{"formula": "an isolated pair of neutral O and Au atoms", "case": "lowest electronic state found, spin-unrestricted", "xc": "scalar-relativistic r2SCAN", "N_α − N_β at R = 0.2 Å": 1, "N_α − N_β at R = 0.25 Å": 1, "N_α − N_β at R = 0.3 Å": 1, "N_α − N_β at R = 0.35 Å": 1, "N_α − N_β at R = 0.4 Å": 1, "N_α − N_β at R = 0.45 Å": 1}
{"formula": "isolated system of one neutral potassium atom and one neutral hafnium atom", "case": "lowest electronic state found, unrestricted calculation", "xc": "scalar-relativistic r2SCAN", "N_α − N_β at R = 0.7 Å": 3, "N_α − N_β at R = 0.8 Å": 1, "N_α − N_β at R = 0.9 Å": 1, "N_α − N_β at R = 1 Å": 1, "N_α − N_β at R = 1.1 Å": 1, "N_α − N_β at R = 1.2 Å": 3}